DFT results

DFT (PBEsol) gives MgN₂Si [P3m1, trigonal] a lattice constant a of 3.086 Å and a c lattice constant of 5.272 Å.
PBE+D3(BJ) predicts that a two-dimensional structure of Mo₂SSe₃ [P2₁/m, monoclinic] (1L) has a directional harmonic mean hole mass ⟨1/mh*⟩⁻¹ of 0.662 m₀.
DFT (r2SCAN) gives Al incorporated on the Pt sublattice (site 2 of 3) in PdPtTe₂ [Pm, monoclinic] (25% Al-doped) an electronic density of states near the Fermi level (within about 0.4 eV) of 0.233 states/eV per atom.
HSE03 predicts that a neutral O interstitial in GeO₈SiTh₂ [I-4m2, tetragonal] (supercell size: 48 atoms) has a computed widest gap in the density of states around EF of 5.991 eV and a computed energy of the lowest unoccupied state relative to the highest occupied state of 5.991 eV.
DFT (PBE) gives the (0001) surface of α-quartz SiO2 [P3221] (7.3 Å film) a VBM depth below vacuum of 8.23 eV. In experiments on SiO2 (amorphous), the ionisation energy is 9.4 eV.
SCAN predicts that the (0001) surface of Li3Bi [P63/mmc] (12.7 Å film) has a VBM depth below vacuum of 3.06 eV. Measurements on Li3Bi (Fm-3m) find an ionisation energy of 3.6 eV (photoemissive threshold).
PET-OMat-S (machine-learned potential) predicts that a neutral Ba-site vacancy in BaCd₂Sb₂ [P-3m1, trigonal] (30-atom supercell, elemental reference states) has an E_f of 3.54 eV.
DFT (r2SCAN) predicts that the (11-20) surface of ScIn3C3 [P-6m2] (9.5 Å film) has an average nearest-neighbor distance of 2.159 Å, a slab thickness d between the centres of the outermost atoms of 7.751 Å and a smallest interatomic separation of 2.098 Å.
DFT (LDA) gives a two-dimensional structure of BrOV [Pmmn, orthorhombic] (1L) a computed electronic band gap of 0.00 eV.
DFT (PBEsol) gives In incorporated on the Si sublattice (next to 4 Ge) in CGe₃Si₄ [R3m, rhombohedral] (6.25% In-doped) an electronic density of states near the Fermi level (within about 0.4 eV) of 0.137 states/eV per atom.
DFT (LDA) gives SeSn₂Te [P4/mmm, tetragonal] an average volume per atom of 27.8 A^3/atom.
revPBE predicts that B incorporated on the C sublattice in CSi₇ [P-43m, cubic] (substituted fraction x = 1/4) (remark: doubtful) has an electronic density of states near the Fermi level (within about 0.4 eV) of 0.137 states/eV per atom.
DFT (PBEsol) predicts that HfO₅W [Pmc2₁, orthorhombic] has an enthalpy of formation of -2.48 eV atom⁻¹.
DFT (PBE) gives Cu incorporated on the Ni sublattice (site 3 of 3) in Ni₃PdSi₄ [Pm, monoclinic] (substituted fraction x = 1/12) an electronic density of states near the Fermi level (within about 0.4 eV) of 0.288 states/eV per atom.
DFT (PBEsol) gives the As₂Ga₂InP (1 0 0) surface [I-4m2, tetragonal] (slab thickness = 4.0 Å) a surface energy of 0.54 J m-2.
PET-OMAD-S (machine-learned potential) gives Zn2Cd2TeSe2S [P2] an enthalpy of formation of -0.55 eV atom⁻¹.
MACE-MPA-0 (machine-learned potential) predicts that a neutral Ga antisite on the Se site in a sheet of GaSe (32-atom simulation cell, Se-rich chemical potentials) (remark: doubtful) has an E_f of 3.49 eV.
AM05 gives Cd incorporated on the Ga sublattice in CuPt-type As₂GaIn (substituted fraction x = 1/7) a computed energy of the lowest unoccupied state relative to the highest occupied state of 0.000 eV.
MACE-MPA-0 (machine-learned potential) gives Br incorporated on the Se sublattice in HfSeSi [P4/nmm, tetragonal] (1-in-16 doping, with -1% equibiaxial strain parallel to (001)) a substitutional energy of 1.08 eV.
PBE+D3(BJ) gives As incorporated on the S sublattice in SZn [R3m, rhombohedral] (1-in-16 doping, with -1% equibiaxial strain parallel to (111)) (remark: doubtful: it includes the strain energy of another functional's geometry) a substitutional energy of 2.85 eV.
DFT (PBE) gives the GeRe₂Si (1 0 0) surface [P2₁, monoclinic] (slab thickness = 4.8 Å) an electronic density of states near the Fermi level (within about 0.2 eV) of 0.692 states/eV per atom.
MACE-MPA-0+D3(BJ) (machine-learned potential) predicts that Bi₄S₃Se₃ [C2/m, monoclinic] has an average volume per atom of 27.0 A^3/atom.
DFT (r2SCAN) gives Ge₄Si₃Sn [P-43m, cubic] an average volume per atom of 23.1 A^3/atom.
DFT (LDA) gives ScGaAlInO6 [R3] a directional harmonic mean hole mass ⟨1/mh*⟩⁻¹ of 1.632 m₀, a Hill-averaged shear modulus GH of 91.07 GPa, a VRH Young's modulus of 236.9 GPa, an elastic stiffness c11 of 373.1 GPa, an elastic stiffness c12 of 183.0 GPa and an elastic stiffness c13 of 116.2 GPa.